Simulation summary

With PET-OMat-S (machine-learned potential), we obtain for BaSrMg$_{2}$P$_{2}$H$_{2}$ (P3m1, No. 156) (1 + 1 superlattice) an elastic tensor component C$_{44}$ of 36.20 GPa, a ν$_{VRH}$ of 0.219, a longitudinal wave velocity of the polycrystalline aggregate of 4.680 km/s, a v$_{t}$ (polycrystal) of 2.807 km/s and a Debye temperature from elastic wave velocities of 338.4 K.